First-principles data

Q: What does r2SCAN+rVV10 give for the reaction F* + HfCl4 → Cl* + HfFCl3 on fluorine-functionalized amorphous SiO$_{2}$ at a coverage of 4.1 F/nm² (1.45 nm² cell) (remark: one patch of a glass that a learned potential made; the slab has a lower form)?
A: The product-state length of the newly formed Cl–Si bond is 2.00 angstrom.